Calculated properties

Crystal  Symmetry  Method  Result
MgRb₄P₂  R3̄m, rhombohedral  r2SCAN+rVV10  computed Eg (direct) 0.88 eV
ThCs₂I₆  Fm3̄m, cubic  HSE  computed Eg (direct) 3.83 eV
RaSiO3  Cmc21  HSE  computed Eg (direct) 5.45 eV
CuScTe2  P3m1  HSE  computed Eg (direct) 1.61 eV; density 5.74 g cm⁻³